We ran rev-vdW-DF2 on c-[C(C(C)(CH3))CHCHC(CH3)CHCH]* + O* → c-[C(C(C)(CH3))CHCHC(CH2)CHCH]* + OH* on Ru(0001) (remark: not checked against measurements) and found that its reaction energy (each species adsorbed separately) is 0.42 eV.

When the dissociation of adsorbed HCOOH into adsorbed COOH and H on Mo(110) with 2.3 preadsorbed Cp ligands per nm² (surface cell area 1.75 nm²) is calculated with rev-vdW-DF2 (remark: not checked against measurements), the reaction energy (each species adsorbed separately) is -0.60 eV.